{"formula": "the C54 TiSi2(001) / 7.7 N atoms per nm² / bcc Mo(110) junction", "case": "listed from the bottom up, matched at 4:11 surface cells, strained by up to 2%, each crystal's close-packed rows turned from the last one's by 13°, with a the shortest axis and c the longest", "xc": "r²SCAN", "remark": "an idealized interface; a lower structure may exist", "⟨q_Bader⟩ of interlayer N [e]": -1.49, "nearest-neighbor N-Si distance (shortest) [Å]": 2.96, "nearest-neighbor N-Ti distance (shortest) [Å]": 2.10, "nearest-neighbor N-Mo distance (shortest) [Å]": 1.95}
{"formula": "bcc Mo(110) metal-to-metal contact with an interfacial layer of melt-quenched TaN, ca. 15 Å thick", "case": "lowest-energy of 3 small samples, layers listed bottom to top, close-packed rows parallel", "xc": "r²SCAN", "remark": "a learned potential made the glass", "⟨q_Bader⟩ of interlayer N [e]": -1.68, "⟨q_Bader⟩ of interlayer Ta [e]": 1.59}
{"formula": "C11b MoSi2(110)/C11b MoSi2(110) interface containing 11.3 × 10¹⁴ N atoms/cm²", "case": "listed in order from bottom to top, close-packed rows aligned in plane", "xc": "r²SCAN", "remark": "an idealized interface; a lower structure may exist", "⟨q_Bader⟩ of interlayer N [e]": -2.11, "nearest-neighbor N-Si distance (shortest) [Å]": 1.69, "nearest-neighbor N-Mo distance (shortest) [Å]": 2.02}
{"formula": "bcc Mo(110) / 7.2 N atoms per nm² / hcp Ru(0001) junction", "case": "sequence from the lowest layer up, 14:15 near-coincidence of surface cells, strains within 1.4%, 11° rotation between one crystal's close-packed rows and the next's", "xc": "r²SCAN", "remark": "an idealized interface", "⟨q_Bader⟩ of interlayer N [e]": -1.49, "nearest-neighbor N-Mo distance (shortest) [Å]": 2.00, "nearest-neighbor N-Ru distance (shortest) [Å]": 3.40}
{"formula": "bcc Mo(110) metal-to-metal contact with an interfacial layer of melt-quenched Ta2N, ca. 10 Å thick", "case": "lowest-energy of 3 small samples, layers listed bottom to top, close-packed rows parallel", "xc": "r²SCAN", "remark": "a learned potential made the glass; the film has reacted with the leads", "⟨q_Bader⟩ of interlayer N [e]": -1.71, "⟨q_Bader⟩ of interlayer Ta [e]": 0.79}
{"formula": "C54 TiSi2(001)/N/C54 TiSi2(001) stack with an interfacial N coverage of 6.8 atoms/nm²", "case": "order: bottom to top, close-packed rows: parallel, axis convention: a < b < c", "xc": "r²SCAN", "remark": "an idealized interface", "⟨q_Bader⟩ of interlayer N [e]": -2.19, "nearest-neighbor N-Si distance (shortest) [Å]": 1.75, "nearest-neighbor N-Ti distance (shortest) [Å]": 2.01}
{"formula": "the CsCl-type RuAl(110) / 3.2 N atoms per nm² / CsCl-type RuAl(110) junction", "case": "listed from the bottom up, close-packed rows parallel", "xc": "r²SCAN", "remark": "an idealized interface; a lower structure may exist", "⟨q_Bader⟩ of interlayer N [e]": -1.76, "nearest-neighbor N-Al distance (shortest) [Å]": 1.84, "nearest-neighbor N-Ru distance (shortest) [Å]": 2.08}
{"formula": "hcp Ru(0001) / 7.2 N atoms per nm² / CsCl-type RuAl(110) junction", "case": "listed bottom to top, 15:8 surface-cell match, strain ≤ 2%, close-packed rows parallel", "xc": "r²SCAN", "remark": "an idealized interface; a lower structure may exist", "⟨q_Bader⟩ of interlayer N [e]": -1.37, "nearest-neighbor N-Al distance (shortest) [Å]": 1.89, "nearest-neighbor N-Ru distance (shortest) [Å]": 1.92}